[GGA-PBEsol] GeSi2N4 [P2_1/m, monoclinic]: computed widest gap near the Fermi level = 3.466 eV, computed gap between filled and empty levels = 3.466 eV
[GGA-PBEsol] rammelsbergite (NiAs2) [Pnnm, orthorhombic], cobalt-for-nickel substitution, 1 in 8: density of states within about 0.4 eV of the Fermi level = 0.356 states/eV per atom
[r²SCAN] cubic GaAs, (110) surface plane, 10.1 Å film: mean distance to the nearest neighbour = 2.437 Å, distance between the film's outermost nuclei = 8.474 Å, shortest distance between two atoms = 2.418 Å
[GGA-PBEsol] BeTiCTe [R3m, rhombohedral], (11-20) surface plane, 5.0 Å film (remark: doubtful: the cells may differ in a second way, such as a distortion that only some of them made, so their differences needn't come from the stated change): electron affinity = 4.10 eV
[GGA-PBEsol] GeSe2 [Fdd2, orthorhombic], (100) surface plane, 12.7 Å film: electron affinity = 4.31 eV
[WC] L12 Fe3Pt [Pm-3m], (111) surface, 6.4 Å film (remark: doubtful: it includes the strain energy of another functional's geometry): surface energy = 2.23 J/m2
[GGA-PBE] ZrNb3Si2C6 [P3m1, trigonal], nitrogen-for-carbon substitution (site 5 of 6), 16.7% N: density of states within about 0.4 eV of the Fermi level = 0.429 states/eV per atom
[PBE+D3(BJ)] CdCl2 [R-3m, rhombohedral], 2D sheet, 4 layers: cleavage energy = 0.20 J/m2
[GGA-PBEsol] PdSe [P4_2/m, tetragonal], gold-for-palladium substitution (site 2 of 3), 1 in 16 (remark: doubtful: the average over energy may be far from the value at the Fermi level itself, and can even change the other way): density of states within about 0.4 eV of the Fermi level = 0.186 states/eV per atom
[r²SCAN] Ti2NbN3 [I4/mmm, tetragonal], (001) surface plane, 6.4 Å film: mean distance to the nearest neighbour = 2.090 Å, distance between the film's outermost nuclei = 4.496 Å, shortest distance between two atoms = 2.016 Å
[GGA-PBE] B2 IrAl [Pm-3m, cubic], iron-for-aluminum substitution, 1 in 16 (remark: doubtful): density of states within about 0.4 eV of the Fermi level = 0.287 states/eV per atom, spin polarisation near the Fermi level = -25.20 %
[LAK] RbCd4As3 [R-3m, rhombohedral]: density of states within about 0.4 eV of the Fermi level = 0.029 states/eV per atom
[GGA-PBE] HfSiC2 [R3m, rhombohedral] (remark: doubtful: it includes the strain energy of another functional's geometry): energy of formation = -0.02 eV/atom
[DFT-LDA] Ge2Si5 [P1, triclinic]: computed widest gap near the Fermi level = 0.417 eV, computed gap between filled and empty levels = 0.417 eV
[PW91] SnSe2 [I-42d, tetragonal], (110) surface plane, 10.2 Å film: electron affinity = 4.73 eV; vs expt.: SnSe2 (P-3m1): electron affinity 5.18 eV (n-type)
[GGA-PBEsol] L21 MnCo2Si, (110) surface plane, 3.9 Å film: net moment = 1.12 μB/atom
[GGA-PBEsol] HfZrO4 [P-4m2, tetragonal], neutral oxygen-site vacancy (next to 2 Zr), 24-atom cell: largest shift of a host atom = 0.081 Å
[MACE-MPA-0 (machine-learned potential)] GeSiO4 [P2/c], neutral Si vacancy, 24-atom cell, from the pure elements: defect formation energy = 13.20 eV
[RPBE] CsLaNF [R3m], (11-20) surface, 7.7 Å film: ionization energy = 1.26 eV
[rev-vdW-DF2] Mo2S3Te [P3m1], neutral Mo-on-Te antisite, 24-atom cell, from the pure elements: defect formation energy = 3.51 eV
[GGA-PBEsol] CaAu5 [F-43m]: density of states within about 0.4 eV of the Fermi level = 0.317 states/eV per atom
[rev-vdW-DF2] InGaSe2, sheet: electron affinity = 4.59 eV
[PBE+SOC] TiSe2, 2D sheet: density of states within about 0.4 eV of the Fermi level = 0.282 states/eV per atom
[PBE+rVV10L] HfSSe [P21/m], sheet, 3 layers: hole mass (harmonic mean over directions) = 0.207 m_e
[r2SCAN+SOC] WMoO2S2 [P-6m2, hexagonal], neutral tungsten-site vacancy, 24-atom cell: density of states within about 0.4 eV of the Fermi level = 0.324 states/eV per atom
[GGA-PBEsol] NiCu2 [Immm, orthorhombic], (010) surface plane, 3.5 Å film: surface energy = 2.12 J/m2
[GGA-PBE] VSnSeS3, 2D sheet: work function = 5.62 eV
[PBE+D3(BJ)] MgHgZnTe3 [P3m1, trigonal], (11-20) surface plane, 9.0 Å film: electron affinity = 3.79 eV
[PW91] Ti2CN [R-3m, rhombohedral], (10-10) surface plane, 3.5 Å film: work function = 3.04 eV
[r²SCAN] Ta2NbC3 [Immm], (010) surface, 9.0 Å film: work function = 3.46 eV
[GGA-PBE] rhombohedral Sb [R-3m, rhombohedral], neutral nitrogen interstitial, 32-atom cell: largest shift of a host atom = 0.598 Å
[DFT-LDA] YCI [C2/m], Sc substituting for Y, 12.5% Sc: density of states within about 0.4 eV of the Fermi level = 0.266 states/eV per atom